Simulation summary

formula	symmetry	system	method	HSE06 CBO vs. GaAs [eV]	E$_{v}$(GaAs) − E$_{v}$ at the HSE06 level [eV]	barrier height min(Φ$_{e}$, Φ$_{h}$) from GaAs at the HSE06 level [eV]
Mg2GaSbO6	R3	(11-20) surface, against: GaAs	band alignment (HSE06, as a correction to r2SCAN+rVV10)	-0.71	3.79	-0.71
Cl$_{4}$F$_{2}$SnTl$_{2}$	C2/m, #12	(011)-oriented surface, against: GaAs	band alignment (HSE06, as a correction to r2SCAN+rVV10)	0.32	2.21	0.32
Cl$_{6}$InLiTl$_{2}$	Fm$\bar{3}$m, #225	(110)-oriented surface, against: GaAs	band alignment (HSE06, as a correction to r2SCAN+rVV10)	-0.09	3.01	-0.09
F$_{6}$InSc	R$\bar{3}$, #148	(01$\bar{1}$2)-oriented surface, against: GaAs	band alignment (HSE06, as a correction to r2SCAN+rVV10)	-0.13	7.03	-0.13
LiBiMgCl6	R3	(0001) surface, against: GaAs	band alignment (HSE06, as a correction to r2SCAN+rVV10)	0.22	2.98	0.22
corundum-type Ga$_{2}$O$_{3}$	-	(0001)-oriented surface, against: GaAs	band alignment (HSE06, as a correction to r2SCAN+rVV10)	0.78	2.47	0.78
BiCdCl$_{6}$Li	P312, #149	(0001)-oriented surface, against: GaAs	band alignment (HSE06, as a correction to r2SCAN+rVV10)	-0.80	3.23	-0.80